Computed values

SCAN run on FeB-type hafnium monosilicide (space group Pnma) finished: density of states within about 0.4 eV of the Fermi level = 0.240 states/eV per atom
revTPSS run on Mo3O (space group P-31c) finished: density of states within about 0.4 eV of the Fermi level = 0.788 states/eV per atom
PBE run on Mn2PBr (space group Cm) finished: density of states within about 0.4 eV of the Fermi level = 0.397 states/eV per atom, largest spin moment on one atom = 3.637 μB
r2SCAN run on ZrTiGe2Si2 (space group P2), +0.5% isotropic strain within the (001) plane finished: density of states within about 0.4 eV of the Fermi level = 0.346 states/eV per atom, energy relative to the unstrained cell = 0.545 meV/atom, mean in-plane stress, positive in tension = 1.269 GPa